Simulation summary

* NiAs-type MgTe (P63/mmc), +4.5% biaxial strain in the (0001) plane: r²SCAN average electron effective mass 0.29 m0
* monoclinic LaInCl6 (C2/c): rev-vdW-DF2 average electron effective mass 0.91 m0
* orthorhombic CaZn2O3 (Immm), on the lattice of SrZn2O3: PBEsol average electron effective mass 0.25 m0
* monoclinic NaCN (Cc), at 0.5 GPa: HSE06 average electron effective mass 0.85 m0
* monoclinic MgCd2Te3 (Cc), +1% uniaxial strain along [010], other dimensions held: r²SCAN average electron effective mass 0.14 m0
* tetragonal CI4 (I-42m): LDA (remark: doubtful: it relaxed to a cell whose proportions differ from the given one's by over 8%) average electron effective mass 0.50 m0
* tetragonal AlGaS2Te (P4_3): LDA (remark: doubtful) average electron effective mass 0.50 m0
* monoclinic Ti2ZnBr4 (C2/m): r2SCAN+rVV10 (remark: doubtful: the gap is so narrow that the bands may be inverted) average electron effective mass 1.35 m0
* tetragonal NaLaTi2O6 (P4/mmm), +2% biaxial strain in the (100) plane: r²SCAN (remark: doubtful) average electron effective mass 0.68 m0
* tetragonal ZnMoO4 (I4_1/a): vdW-DF3-opt1 average electron effective mass 0.97 m0
* trigonal SiC (P3m1), -1% biaxial strain in the (11-20) plane: HSE06 average electron effective mass 0.35 m0; vs measured: unstrained SiC (phase not stated): electron mass 0.6 m_e (mean value)
* rhombohedral Pb3Hg2SSe4 (R3m): mTASK average electron effective mass 0.17 m0